First-principles data

Calculations on Pb₂GeS₄ in P2₁/c, no. 14 with r²SCAN+rVV10 yield a lowest optical phonon frequency of 28 1/cm and a maximum zone-center phonon frequency with LO-TO splitting of 419 1/cm. With r²SCAN+rVV10, we obtain for TaO₄Cl in P2₁, no. 4 a lowest optical phonon frequency of 48 1/cm, a maximum zone-center phonon frequency with LO-TO splitting of 960 1/cm, a combined spectral width of the hyperbolic regions of 587 1/cm and a lowest polar phonon frequency of 84 1/cm. With r²SCAN+rVV10, we obtain for Tl₁₅Na₄Te₂₀ in I4, no. 79 a lowest optical phonon frequency of 23 1/cm, a maximum phonon frequency ω_max at the Gamma point (no NAC) of 154 1/cm and an in-phase vibration frequency of Na and its periodic replicas of 84 1/cm. Calculations on CsCuZrSe3 in Cmcm with r²SCAN+rVV10 yield a lowest optical phonon frequency of 31 1/cm, a maximum zone-center phonon frequency with LO-TO splitting of 247 1/cm and an in-phase vibration frequency of Cs and its periodic replicas of 64 1/cm.